Calculated properties

Ca2ZnO2ClBr (#107), same cell size and shape as Sr2ZnO2ClBr; PBEsol (remark: without LO-TO splitting); highest-frequency Γ mode without LO–TO splitting: 506 cm-1
Pt2RhAl (P4/mmm); optB86b-vdW (remark: without LO-TO splitting); highest-frequency Γ mode without LO–TO splitting: 239 cm-1
V5Ni (#65), under 6 GPa; HSE06 (remark: without LO-TO splitting); highest-frequency Γ mode without LO–TO splitting: 323 cm-1
BaSrHf3O8 (#8); PBEsol (remark: without LO-TO splitting); highest-frequency Γ mode without LO–TO splitting: 650 cm-1
PtCu3 (#12); r²SCAN (remark: without LO-TO splitting); highest-frequency Γ mode without LO–TO splitting: 247 cm-1
K3Ta2BiO9 (#164), +0.75% (0001) biaxial strain; r²SCAN (remark: without LO-TO splitting); highest-frequency Γ mode without LO–TO splitting: 870 cm-1
Pd3AgCu2 (#123); HSE06 (remark: without LO-TO splitting); highest-frequency Γ mode without LO–TO splitting: 205 cm-1
bismuth oxyselenide (#139); HSE06 (remark: without LO-TO splitting); highest-frequency Γ mode without LO–TO splitting: 438 cm-1